Simulation summary

Compound	Space group	Case	Functional	Thermoelectric power at room temperature and a carrier density of 1e+18 cm⁻³ [μV/K]	Thermoelectric power at room temperature and a carrier density of 1e+19 cm⁻³ [μV/K]	Thermoelectric power at room temperature and a carrier density of 1e+20 cm⁻³ [μV/K]	Thermoelectric power at room temperature and a carrier density of 1e+21 cm⁻³ [μV/K]
Ba3Al3P5	No. 167	electron carriers	r²SCAN + spin-orbit coupling	-612	-414	-218	-41